Computed values

We ran r2SCAN+rVV10 on a free-standing (110) slab of monoclinic (P21/c) HfO2 with 8 cation layers (with 1 × (O added as a peroxide) on each face per 38 Å² cell) (remark: not checked against measurements) and found that its average metal–oxygen bond distance for surface O bonded to 3 cations is 2.11 angstrom, its ⟨q_Bader⟩ of surface O_3c is -1.30 e, its mean bond length of peroxide O bound to 2 cations (at the surface) is 2.20 Å and its mean Bader charge of peroxide O bound to 2 cations (at the surface) is -0.69 e.